{"compound": "Ba2ScGaSe5", "space_group": "No. 36", "method": "HSE06", "calculated band gap [eV]": 2.06}
{"compound": "Tb2Ni3B6", "space_group": "Cmmm", "method": "r2SCAN", "average QTAIM atomic volume of Tb [Å3]": 13.9, "average QTAIM atomic volume of Ni [Å3]": 11.4, "average QTAIM atomic volume of B [Å3]": 9.0}
{"compound": "tetragonal PtS", "method": "r2SCAN", "conduction-band density-of-states effective mass [m_e]": 1.1, "conduction-band effective DOS at 300 K [cm^-3]": 2.9e+19, "energy difference between the first and second conduction bands [eV]": 0.91, "effective hole mass [m_e]": 0.83, "density-of-states mass md* for holes [m_e]": 3.2, "Nv at 300 K [cm^-3]": 1.4e+20}
{"compound": "VW2", "space_group": "No. 139", "method": "r2SCAN", "atomic volume [Å³/atom]": 14.9}
{"compound": "RbV3F9", "space_group": "No. 191", "method": "r²SCAN+U", "ε2^inter(3 eV)": 0.01, "ε2^inter(5 eV)": 0.13}
{"compound": "ScZr3Fe8", "space_group": "No. 160", "method": "r2SCAN", "density of states at the Fermi energy [per eV per atom]": 0.52}
{"compound": "La2NiAg", "space_group": "No. 123", "method": "r2SCAN", "worst-axis ρ0λ [×10⁻¹⁶ Ω m²]": 11.0}
{"compound": "Ba2PdZn7", "space_group": "P-4m2", "method": "r2SCAN", "bare intraband plasma frequency ħω_p [eV]": 4.23, "minimum unscreened ħω_p over polarizations [eV]": 3.42, "position of the lowest plasmon resonance [eV]": 10.03, "plasmonic quality factor −ε1/ε2 at 633 nm": 0.94, "solar absorptance of an opaque sample [%]": 30, "VLT (10 nm film) [%]": 32}